First-principles data

r2SCAN+rVV10 gives Ag2BaSiTe4 (I222, No. 23) a shear elastic modulus of 12.8 GPa, a Young's modulus of 33.9 GPa, a Poisson's ratio of 0.32, a calculated density of 5.88 g/cm³, a bulk modulus of 28.1 GPa and an A^U of 1.2.
r2SCAN+rVV10 predicts that Tl6SI2Cl2 (C2/m, No. 12) has a mean Bader charge on thallium atoms of 0.59 e, a mean Bader charge on sulfur atoms of -0.99 e, a mean Bader charge on iodine atoms of -0.56 e and a mean Bader charge on chlorine atoms of -0.70 e.
r2SCAN meta-GGA gives In3HgBa (I4mm, No. 107) a partial DOS of Ba 5d states at E_F per eV and Ba atom of 0.39, a partial DOS of Hg 5d states at E_F per eV and Hg atom of 0.022, a partial DOS of In 5s states at E_F per eV and In atom of 0.067 and a partial DOS of In 5p states at E_F per eV and In atom of 0.36.
r2SCAN+rVV10 shifted to the HSE06 gap predicts that C13H11NOS (P21, No. 4) has a static index of refraction (electronic only) of 1.83, a high-frequency dielectric constant of 3.34, a refractive index n (λ = 589 nm) of 1.88, a birefringence Δn at long wavelengths of 0.151, a Δn(589 nm) of 0.172 and a constringence of 23.
r2SCAN+U predicts that ferric molybdate (P-1, No. 2) has a C44 of 34.5 GPa, a C55 of 24.3 GPa, a C66 of 25.0 GPa, a C14 of -2.2 GPa, a C15 of 20.7 GPa and a C16 of -7.3 GPa.
r2SCAN meta-GGA predicts that RhNbTaTi (F-43m, No. 216) has an imaginary part of the interband dielectric function at 0.5 eV of 80, an imaginary part of the interband dielectric function at 0.75 eV of 67, an imaginary part of the interband dielectric function at 1 eV of 73, an imaginary part of the interband dielectric function at 1.25 eV of 68, an imaginary part of the interband dielectric function at 1.5 eV of 36 and an imaginary part of the interband dielectric function at 2 eV of 43.
r2SCAN meta-GGA predicts that antiperovskite AlTi3N has an average Bader volume of Ti of 11.5 Å^3, an average Bader volume of Al of 23.4 Å^3 and an average Bader volume of N of 11.6 Å^3.
r2SCAN+rVV10 gives CdTlGeBr5 (C2/c, No. 15) a nearest-neighbour Cd–Br distance of 2.60 Å, a nearest-neighbour Ge–Br distance of 2.72 Å and a nearest-neighbour Tl–Br distance of 3.23 Å.
r2SCAN meta-GGA gives Bi3In5S12 (C2/m) a nearest-neighbour In–S distance of 2.52 Å and a nearest-neighbour Bi–S distance of 2.63 Å.
r2SCAN+rVV10 gives ZrNp2Rb3S6 (C2/m, No. 12) a volume per atom of 26.8 Å³/atom.
r2SCAN meta-GGA predicts that HfK2Cl2F4 (C2/m, No. 12) has an average Bader volume of K of 20.5 Å^3, an average Bader volume of Hf of 10.3 Å^3, an average Bader volume of Cl of 32.8 Å^3 and an average Bader volume of F of 16.8 Å^3.
r2SCAN meta-GGA predicts that Zn4Pt3NiLa2 (P-4m2, No. 115) has a partial DOS of La 5d states at E_F per eV and La atom of 0.71, a partial DOS of La 4f states at E_F per eV and La atom of 0.091, a partial DOS of Ni 3d states at E_F per eV and Ni atom of 0.35, a partial DOS of Pt 5d states at E_F per eV and Pt atom of 0.18 and a partial DOS of Zn 3d states at E_F per eV and Zn atom of 0.009.